| Compound | Symmetry | Case | Method | Remark | Result |
|---|---|---|---|---|---|
| CdCl | No. 12 | - | r2SCAN+rVV10 | - | formation energy -1.0 eV per atom |
| BaY$_2$Se$_4$ | No. 62 | - | HSE06 | - | calculated least direct gap 2.16 eV |
| La$_2$NiAuSn$_2$ | No. 156 | - | r2SCAN | - | density 8.44 g/cm³; energy above competing phases 40 meV/atom; cohesive energy 4.50 eV/atom; states at Fermi level 0.61 per eV per atom |
| AuCdSb | No. 216 | - | anisotropic Eliashberg theory in PBEsol | - | superconducting temperature by anisotropic Eliashberg theory 0.2 K |
| ScAuGe | No. 186 | - | PBEsol | - | phonon-limited resistivity at 300 K along the best direction 41.62 μΩ cm; ratio of the highest to the lowest resistivity by direction 2.84; phonon-limited resistivity at 77 K by Ziman's formula 9.92 μΩ cm; rise of the phonon-limited resistivity with temperature at 300 K 0.35 % per K; Drude lifetime of the electrons at 300 K 40.2 fs; plasma energy in PBEsol 1.51 eV |
| Na$_4$Si$_5$O$_{12}$ | No. 46 | gap: HSE06, wavelength: 250, thickness: 500 | an independent-particle absorption spectrum (r2SCAN+rVV10, shifted to HSE06's gap) | - | calculated height of the onset of absorption above the band gap 0.33 eV; refractive index at 250 nm 1.55; birefringence at 250 nm 0.010 |
| Na$_2$TaNbS$_4$ | No. 51 | - | r2SCAN | - | formation energy -1.4 eV per atom |
| Lu(NO$_2$)Cl$_2$ | No. 38 | - | rev-vdW-DF2 | - | density 4.07 g/cm³; energy above competing phases 135 meV/atom |
| NaCd2SbTe | P-3m1 | - | HSE06 | - | calculated least direct gap 0.69 eV |
| Ni₃SnSbS₂ | R-3m, #166 | - | r2SCAN | - | volume 16 Å³ per atom |
| Tl$_2$O | No. 166 | - | HSE06 | - | calculated least direct gap 0.94 eV |
| Mg5Pd8Pt11 | P4/mmm | - | r2SCAN | - | mean ε2 of the transitions between bands from 800 to 2500 nm 65.2; mean absorption of a small sphere in water from 700 to 1350 nm 3.2 μm² per μm³; mean absorption of a small sphere in water from 400 to 700 nm 15.4 μm² per μm³ |
| HgZn$_2$F$_6$ | No. 162 | - | r2SCAN | - | net magnetic moment 0.0 μB per atom |
| MgGa$_2$ | No. 194 | - | r2SCAN, for the best-conducting or the mean polarisation | - | energy of the lowest plasmon for the best-conducting or the mean polarisation 13.78 eV |
| Tm(OH)2Cl | P21/m | - | vdW-DF-cx | - | formation energy -2.2 eV per atom |
| K$_3$SrB$_5$O$_{10}$ | No. 2 | - | r2SCAN+rVV10 | without LO-TO splitting | highest zone-center phonon frequency 1502 cm⁻¹ |
| ScPtCd | No. 107 | - | r2SCAN | - | phonon-limited resistivity at 300 K along the best direction 25.51 μΩ cm; ratio of the highest to the lowest resistivity by direction 2.78; phonon-limited resistivity at 77 K by Ziman's formula in r2SCAN 7.08 μΩ cm; rise of the phonon-limited resistivity with temperature at 300 K in r2SCAN 0.344 % per K; Drude lifetime of the electrons at 300 K in r2SCAN 9.3 fs; plasma energy in r2SCAN 4.02 eV |
| NbMoS$_3$ | No. 11 | - | r2SCAN | - | mean absorption of a small sphere in water from 700 to 1350 nm 6.7 μm² per μm³; mean absorption of a small sphere in water from 400 to 700 nm 11.5 μm² per μm³ |
| CsCl-type LaCd | - | - | r2SCAN | - | density 6.87 g/cm³; energy above competing phases -31 meV/atom; states at Fermi level 0.98 per eV per atom |
| Na$_2$PdH$_2$ | No. 139 | - | PBEsol with the coupling to phonons | - | Sommerfeld coefficient γ 1.09 mJ/(mol K²) |
| Ra3Sr | Pm-3m | - | isotropic Eliashberg theory in r2SCAN | - | superconducting temperature by isotropic Eliashberg theory in r2SCAN 0.0 K |
| SrRhAs | P213 | - | PBEsol | - | logarithmic mean energy of the phonons that couple 11.6 meV; product of λ and the phonons' mean square energy 63 meV² |
| HgPt2S3 | I-4m2 | - | HSE06 | - | calculated least direct gap 1.69 eV; density 9.19 g/cm³ |
| In$_6$Te$_2$Se$_7$ | No. 8 | - | r2SCAN+rVV10 | - | density 5.70 g/cm³; energy above competing phases 4 meV/atom; cohesive energy 3.27 eV/atom |
| AgZn$_4$Te$_4$Br | No. 8 | - | HSE06 | - | calculated band gap 2.1 eV |
| Li$_2$LaI$_3$ | No. 166 | - | r2SCAN+rVV10 | - | formation energy -1.3 eV per atom |
| LaRu$_2$GeSi | No. 107 | - | r2SCAN | - | calculated band gap 0.0 eV |
| TcP | No. 62 | - | r2SCAN | - | highest vibration at Γ, without the longitudinal shift 433 cm⁻¹; lowest optical vibration 101 cm⁻¹; root-mean-square frequency of the vibrations 270 cm⁻¹ |
| K$_2$PdBr$_3$F | No. 38 | - | r2SCAN | - | net magnetic moment 0.0 μB per atom |
| Cu$_2$MoTe$_4$ | No. 121 | gap: HSE06, wavelength: 589, thickness: 500 | an independent-particle absorption spectrum (r2SCAN, shifted to HSE06's gap) | - | calculated height of the onset of absorption above the band gap 0.30 eV; spread of the onset of absorption between polarisations 0.34 eV; absorption coefficient at 589 nm 43.43 per μm; limiting solar efficiency of a film 500 nm thick 22.1 %; refractive index at 589 nm 4.34; birefringence at 589 nm 0.488 |
| Li2SnAs2 | I-42d | - | r2SCAN | - | density 4.06 g/cm³; energy above competing phases -6 meV/atom; cohesive energy 2.93 eV/atom |
| YAlC | No. 63 | - | r2SCAN | - | redness a* less yellowness b* -8 |